compound, symmetry, case, theory, remark, result
aqueous cleavage of the Hf-O bond of Hf(OH)3-OZr(OH)3 (a cluster model of doped or mixed HfO2) by F⁻, -, "3 further explicit waters, etchant at 1 mol/L, a path on which the metal first binds the new group", PBE0-D3(BJ)/SMD//B3LYP-D4, "this method missed its lab check; includes the metal's uptake of water; the metal may hold too few waters; forms with a further bridge, which can be much lower, were left out", Gibbs energy of the product complex relative to the separated reactants (25 °C) -52.4 kJ/mol
Hf2Ga3, Fdd2, "r2SCAN structure, axes c < a < b", PBEsol + Boltzmann transport with a constant mean free path, the same calculation in r2SCAN missed its lab check, apparent carrier density from the size of the mean Hall coefficient at 295 K 1.43 ×10²² cm⁻³; Hall mobility at 295 K per nm of mean free path 2.33 cm²/(V s)
wurtzite AlN with Ca on 25% of the cation sites and Si on 25% of the cation sites, -, "stress-free, one quasi-random Al24Ca12Si12N48 cell, uniform polarization reversal through the layered hexagonal structure", GGA-PBEsol, not checked against measurements, "switching barrier 272.2 meV per formula unit; energy of the reversed state relative to the start, with the dopants left in place 7.9 meV per formula unit; spontaneous polarization (half the charge switched along c) 119.6 μC/cm²"
step in which adsorbed CH2C and adsorbed O react to give adsorbed CHC and adsorbed OH on Ni(111), -, -, harmonic transition-state theory on RPBE//rev-vdW-DF2, -, "log10 of the forward rate constant in s⁻¹ (200 °C, per site at unit coverages) -0.7; log10 of the forward rate constant in s⁻¹ (300 °C, per site at unit coverages) 1.8; log10 of the forward rate constant in s⁻¹ (400 °C, per site at unit coverages) 3.5; log10 of the backward rate constant in s⁻¹ (300 °C, per site at unit coverages) 4.3"
gas-phase reaction Co(tmeda)Cl2 → Co(tmeda)Cl + Cl, -, tmeda: tetramethylethylenediamine, optB88-vdW//PBE0-D3(BJ), not checked against measurements, reaction enthalpy at 298 K 378.6 kJ/mol
amorphous HfO2 with 6.7 OH/nm², -, "reaction O-[C3H9Si]* + HfCp(NMe2)3 → O-Hf(C5H5)(NMe2)2* + [C3H9Si]NMe2 (HfCp(NMe2)3 = (cyclopentadienyl)tris(dimethylamido)hafnium) at a full inhibitor layer of (dimethylamino)trimethylsilane (bound by SiMe3(NMe2) + H* → SiC3H9* + C2H7N; 2.5 per nm²), less one molecule per cell,, 1.19 nm² cell, gas at 10 Pa", transition-state theory on r²SCAN+rVV10, "not checked against measurements; from a constrained structure, not a true saddle; one patch of a glass that a learned potential made; the true top may be higher; with estimated vibrations", log10 of the prefactor of the reaction from the adsorbed state in s⁻¹ (250 °C) 10.3; log10 of the rate constant of the reaction from the adsorbed state in s⁻¹ (250 °C) -7.6
antipolar orthorhombic (Pbca) HfO2 with Ba on 9.38% of the cation sites and compensating vacancies on 4.69% of the O sites, -, "stress-free, one quasi-random Hf29Ba3O61 cell", LDA, not checked against measurements; a more distorted form of the stress-free polar phase is lower, energy relative to the polar Pca21 phase -37.9 meV per formula unit
zircon-type hafnium silicate, -, "silicon-site lanthanum (La(Si)), in the growth that favours it most, with chemical potentials relative to the elements of -8.22 eV for La and -7.1 eV for Si", r²SCAN with HSE06 band edges, not converged with the cell's size; an unsure finite-size correction; not checked against measurements, formation energy with Fermi level at valence band top (charge +3) 3.70 eV
amorphous SiO2 with 4.1 OH/nm², -, "band of the antisymmetric deformation of SiH3 bonded to O (2 modes per cell) at the reacting site before the step O-H* + O-SiH3* → (O)2SiH2* + H2 (earlier: SiH3(NiPr2) binds at O-H and loses NiPr2 as HNiPr2), 1.5 nm² cell", r²SCAN+rVV10, "such values missed their lab check in r2SCAN+rVV10; one small patch, and a learned potential made the glass", harmonic wavenumber of the band's lowest mode 952 cm-1; harmonic wavenumber of the band's highest mode 972 cm-1; harmonic wavenumber (as seen by a field normal to the surface) 953 cm-1; harmonic wavenumber (as seen by a field parallel to the surface) 962 cm-1
tungstenite (tungsten disulfide), "P63/mmc, No. 194", tungsten-site phosphorus (P(W)), HSE, this method missed its lab check, highest stable charge 0.00 e; lowest stable charge -1 e
the reaction Al(CH3)2F* → Al(CH3)F* + CH3* on Mo(321), -, -, harmonic transition-state theory on RPBE//rev-vdW-DF2, -, "log10 of the forward rate constant in s⁻¹ (200 °C) 13.0; log10 of the forward rate constant in s⁻¹ (300 °C) 13.1; log10 of the forward rate constant in s⁻¹ (400 °C) 13.1; log10 of the backward rate constant in s⁻¹ (300 °C, per site at unit coverages) 5.1; log10 of the reaction probability per collision from the gas (300 °C) 0.0"
the gas-phase insertion Zn(CH3)2 + SiF2 → Zn(SiF2CH3)(CH3), -, -, ωB97X-D3(BJ), -, Hirshfeld charge on the Zn in the product 0.42 e; Hirshfeld charge on the Si in the product 0.32 e
perovskite polymorph of SrGeO3, -, "stress-free, space group Pm-3m, pseudocubic axes a ≤ b ≤ c", r²SCAN+rVV10, its symmetry isn't settled, lattice constant a 3.797 Å; lattice constant b 3.797 Å; lattice constant c 3.798 Å; volume per formula unit 54.76 Å³
bare (110) face of tungsten, -, "reaction SiPh(OMe)3 → SiPh(OMe)2* + OMe* (SiPh(OMe)3 = trimethoxy(phenyl)silane), 1.13 nm² cell, gas at 10 Pa", transition-state theory on rev-vdW-DF2//r²SCAN+rVV10, this method missed its lab check on sticking probabilities; crowded by its periodic images, log10 of the rate constant of the reaction from the adsorbed state in s⁻¹ (250 °C) 8.1
Si2N2O (disilicon dinitride oxide), "Cmc21, No. 36", "vacancy–hydrogen complex (Vac(O)–H(i)), charge -2, C1 symmetry", RPBE at r²SCAN's lattice, -, bond length H-Si (at the defect) 1.560 Å
Rh (rhodium), "Fm-3m, No. 225", "I–vacancy complex, vacancies in equilibrium, under 1 bar each of HI and H2, if no compound forms", r²SCAN+rVV10 on rescaled r²SCAN geometries, not checked against measurements, log10 of the solubility in I atoms per host atom (100 °C) -37.0; log10 of the solubility in I atoms per host atom (400 °C) -22.7; log10 of the solubility in I atoms per host atom (800 °C) -16.1